Crystal & Symmetry & System & Method & Remark & Result & experimental value \\
\hline
InGa$_5$AlSb$_7$ & Cm & near pair & DFT (PBEsol) & - & interaction energy of the pair (negative for attraction) -0.015 eV & - \\
Mg$_8$Ag$_6$Sn & - & film, in (10$\bar{1}$1) orientation,, approximately 13 Å thick, indexed in the ordered unit cell, with Zn on the outermost Ag sites & r2SCAN meta-GGA & - & density of states within about 0.2 eV of the Fermi level 0.401 states/eV per atom & - \\
Rb2Sb2SSe3 & P1 & P substituting for Se (site 1 of 3), 1 in 12 & HSE06 hybrid DFT & - & lattice constant a 6.864 Å; lattice constant b 7.018 Å; lattice constant c 7.146 Å; mean distance from the doped site to its 2 nearest neighbours 2.521 Å; change in volume per atom 0.220 % & - \\
Zr6RuTe2 & P-62m & - & AM05 & - & volume 21.0 Å³/atom & - \\
B-type Y$_2$O$_3$ & - & - & r2SCAN meta-GGA & - & calculated widest gap near the Fermi level 4.588 eV; calculated gap between filled and empty levels 4.588 eV & Y2O3 (cubic, Ia-3): band gap = 5.6 eV \\
NiCu$_3$ (1 0 0) surface & I4/mmm & film thickness 5.3 Å & WC & doubtful: it includes the strain energy of another functional's geometry & surface energy 2.38 J/m2 & - \\
BaIr & Pnma & - & r2SCAN meta-GGA & - & volume 30.7 Å³/atom & - \\
HfCrSi & Pnma & - & HISS & - & density of states within about 0.4 eV of the Fermi level 0.238 states/eV per atom & - \\